Calculated properties

With DFT-PBE, we obtain for Pt2GeSi (P4/mmm) (at 8 GPa) a volume of 15.0 Å³/atom.
With PBE+D3(BJ), we obtain for CuAu-ordered GaAlN2 (P-4m2) (-1.5% biaxial strain in the (110) plane) a volume of 11.1 Å³/atom.
Calculations on a sheet of GeSc2Te4 (+1.6% uniaxial strain along a shortest lattice vector) with DFT-PBEsol yield an electron affinity of 4.56 eV.
Calculations on A-type Pr2O3 (P-3m1) ([1-100] axis strained by -4.5%, remaining dimensions unchanged) with DFT-PBE yield a mean distance to the nearest neighbour of 2.319 Å, a shortest distance from Pr to its first shell of neighbours of 2.263 Å and a longest distance from Pr to its first shell of neighbours of 2.641 Å.
With DFT (LDA), we obtain for Ta2SiC (P4/mmm) a density of states within about 0.2 eV of the Fermi level of 0.472 states/eV per atom and a mean Fermi velocity of 6.595 10⁵ m/s.
Calculations on FeNiTe2 (P-3m1) (biaxial ε∥ = -1.5%, (10-10) plane) with DFT-PBEsol yield a density of states within about 0.2 eV of the Fermi level of 0.921 states/eV per atom, a mean Fermi velocity of 3.096 10⁵ m/s, an energy relative to the unstrained cell of 5.428 meV/atom and a mean in-plane stress, positive in tension of -3.331 GPa.
With SevenNet-0 (machine-learned potential), we obtain for ScInCd2Al2O8 (Pm) (under an applied pressure of 3 GPa) a volume of 12.2 Å³/atom.
With DFT-PBEsol, we obtain for CuPt-type In0.5Ga0.5As a lattice constant a of 4.156 Å, a lattice constant c of 20.42 Å, a density of 5.453 g/cm³, a mean distance to the nearest neighbour of 2.500 Å, a shortest distance from Ga to its first shell of neighbours of 2.447 Å and a longest distance from Ga to its first shell of neighbours of 2.515 Å.
With DFT-r2SCAN, we obtain for ZrIrSi (Pnma) a density of states within about 0.4 eV of the Fermi level of 0.497 states/eV per atom.
Calculations on TiNbRu2 (P4/mmm) with DFT-PBEsol yield a volume of 14.7 Å³/atom.
With DFT-r2SCAN, we obtain for IrCo2 (P-3m1) (+2.4% uniaxial strain along [0001], other dimensions held) (remark: not the ground state) a net magnetic moment of 1.46 μB/atom.
With DFT-PBEsol, we obtain for RuWO5 (Amm2) (biaxial ε∥ = -1.5%, (100) plane) a lattice constant a of 3.734 Å, a lattice constant b of 3.845 Å, a lattice constant c of 12.09 Å, a density of 6.979 g/cm³, a mean distance to the nearest neighbour of 1.865 Å and a shortest distance from O to its first shell of neighbours of 1.775 Å.